DFT results

crystal  symmetry  case  theory  remark  result
Ti3Ni4 intermetallic  R-3, rhombohedral  nickel-site rhodium (Rh_Ni) (14-fold site), 1 in every 16 substituted  AM05  doubtful: it includes the strain energy of another functional's geometry  substitution energy -0.90 eV
niobium titanium molybdenum carbide Nb2TiMoC4  I-4m2, tetragonal  (100) surface plane, t_film = 8.8 Å  HSE06 hybrid DFT  -  density of states within about 0.2 eV of the Fermi level 0.372 states/eV per atom
GaAl2PAs2  Immm  (100) surface, 7.2 Å film  DFT-LDA  -  work function 5.14 eV
Bi2Si3O9  P63/m, hexagonal  oxygen-site bromine (Br_O) (next to 2 Si), 1 in every 18 substituted  GGA-PBEsol  -  lattice constant a 6.995 Å; lattice constant c 9.652 Å; mean distance from the doped site to its 2 nearest neighbours 2.345 Å; change in volume per atom 7.621 %